Computed values

Within PET-MAD-S 1.6 (machine-learned potential), the cadmium mercury zinc telluride CdHgZn$_6$Te$_8$ (P3m1, No. 156) is found to have a shear modulus (Hill average) of 20.47 GPa, a Young's modulus (Hill average) of 53.20 GPa, an elastic constant C11 of 72.41 GPa, an elastic constant C12 of 31.81 GPa, an elastic constant C13 of 25.72 GPa and an elastic constant C33 of 87.83 GPa. Within PET-OMat-S (machine-learned potential), PtPdCoNi (Imma) is found to have a shear modulus (Hill average) of 86.70 GPa, a Young's modulus (Hill average) of 223.4 GPa, a highest zone-centre vibration of the computed cell of 250.5 cm⁻¹, a Poisson's ratio (Hill average) of 0.288, a longitudinal speed of sound in a polycrystal of 4.719 km/s and a transverse speed of sound in a polycrystal of 2.574 km/s.